DFT results

compound & symmetry & system & functional & remark & result \\
\hline
ilmenite CdO$_3$Sn & - & ε_[1$\bar{1}$00] = +1.2%, uniaxial & HSE06 & doubtful & hole conductivity effective mass (directional harmonic mean) 2.825 mₑ \\
rhombohedral WMnAg2O6 & R3, no. 146 & - & PBEsol & - & formation energy -1.41 eV/atom \\
francium calcium phosphide Fr$_4$CaP$_2$ & R$\bar{3}$m & - & r2SCAN & - & compression modulus 11 GPa \\
SbGaO2S & P4mm & - & PBEsol+D3(BJ) & - & cell volume per atom 15.2 A^3/atom \\
intermetallic Nb$_{11}$W & Immm & ε_[010] = -1.5%, uniaxial & r2SCAN & - & largest W–ligand distance in the first coordination shell 2.849 Å; mean ε$_{trans}$ 0.697 % \\
P$_4$S$_9$ & P2$_1$/c & ε_[100] = +1%, uniaxial & r2SCAN+D4 & doubtful & effective mass of electrons 1.68 mₑ \\
intermetallic YLuZr$_6$Cu$_4$ & I4mm & - & r2SCAN & - & formation energy -0.10 eV/atom \\
Pt$_2$S$_4$Se$_2$Sn & P3m1 & ε$_{biax}$ = +1.5% in the (0001) plane & PET-MAD-S 1.6+D3(BJ) (machine-learned potential) & - & cell volume per atom 21.0 A^3/atom \\
magnesium gold phosphide MgAuP & P6$_3$/mmc & at a pressure of 12 GPa & PET-OMat-S (machine-learned potential) & - & cell volume per atom 16.4 A^3/atom \\
InGa2Al2P5 & C2221 & - & PBEsol & doubtful: it relaxed to a cell whose proportions differ from the given one's by over 8% & cell volume per atom 21.2 A^3/atom \\
CO2 & Cmce & - & rVV10 & - & lowest optical phonon frequency at Γ (imaginary shown as negative) 56.58 cm-1 \\
intermetallic V$_3$NbRu$_2$ & P4/mmm & with the lattice vectors of V$_3$NbFe$_2$ & SCAN+rVV10 & - & density of states within about 0.2 eV of the Fermi energy 0.894 states/eV per atom \\